Computed values

Calculations on AlN5Nb4 (space group P63/mmc) with r2SCAN meta-GGA yield a bulk modulus K of 323 GPa.
With r2SCAN meta-GGA, we obtain for Co20Mn18ThZr (space group I4/m) a bulk modulus K of 186 GPa.
With r²SCAN+rVV10, we obtain for Li4Ca3Si2N6 (space group C2/m) a bulk modulus K of 109 GPa.
With r2SCAN meta-GGA, we obtain for Al4BaCo (space group Pmma) a bulk modulus K of 58 GPa.
With r2SCAN meta-GGA, we obtain for FeMg2N6Ti3 (space group C2/m) a bulk modulus K of 230 GPa.
With r2SCAN meta-GGA, we obtain for C2NTi3 (space group Immm) a bulk modulus K of 276 GPa.
Calculations on La6Zn2O6Te2Se3 (space group I-4m2) with r2SCAN meta-GGA yield a bulk modulus K of 71 GPa.
Calculations on Al2GeSc (space group I4/mmm) with r2SCAN meta-GGA yield a bulk modulus K of 93 GPa.
Calculations on AlOSnTaTi5 (space group Pmn21) with GGA-PBEsol yield a bulk modulus K of 150 GPa.
Calculations on CuIr7 (space group Fm-3m) with r2SCAN meta-GGA yield a bulk modulus K of 346 GPa.
Calculations on Al32AsP31 (space group P-43m) with r2SCAN meta-GGA yield a bulk modulus K of 90 GPa.
With r²SCAN+rVV10, we obtain for BeAu2O4 (space group I41/amd) a bulk modulus K of 126 GPa.
With r2SCAN meta-GGA, we obtain for famatinite Cu3S4Sb a bulk modulus K of 77 GPa.
With r2SCAN meta-GGA, we obtain for SrSn3Nb8O24 (space group P1) a bulk modulus K of 108 GPa.
With r2SCAN meta-GGA, we obtain for C4OSrZr4 (space group P4/nmm) a bulk modulus K of 157 GPa.
Calculations on Ge2Mo3N2 (space group P-6m2) with r2SCAN meta-GGA yield a bulk modulus K of 240 GPa.